Calculated properties

(101)-oriented Sc₃Ir₂Ni surface (P4/mmm), slab thickness = 12.0 Å
functional: vdW-DF-cx
surface energy γ: 2.61 J m⁻²

(100)-oriented TaWMo surface (Fmm2), slab thickness = 6.4 Å
functional: EAM (force field)
surface energy γ: 2.62 J m⁻²

(100)-oriented SmNi₂Si₂ surface (I4/mmm), slab thickness = 7.9 Å
functional: DFT-PBEsol
surface energy γ: 1.65 J m⁻²

(010)-oriented NbVO₅ surface (P2₁/m), slab thickness = 9.2 Å
functional: DFT-PBEsol
surface energy γ: 0.71 J m⁻²

(100)-oriented Cs₂HfCl₄Br₂ surface (C2/m), slab thickness = 12.7 Å
functional: r²SCAN+SOC
remark: doubtful: it includes the strain energy of another functional's geometry
surface energy γ: 0.11 J m⁻²

(100)-oriented Mn₂AlSi surface (I4/mmm), slab thickness = 5.6 Å
functional: SOGGA
remark: doubtful: it includes the strain energy of another functional's geometry
surface energy γ: 2.22 J m⁻²

(112̄0)-oriented SrLaAg₂Ge₂ surface (P3̄m1), slab thickness = 9.1 Å
functional: DFT-r2SCAN
surface energy γ: 1.08 J m⁻²

GeO2 (Pna21), (010) surface, 10.8 Å film
functional: BEEF-vdW
remark: doubtful: it includes the strain energy of another functional's geometry
surface energy γ: 1.32 J m⁻²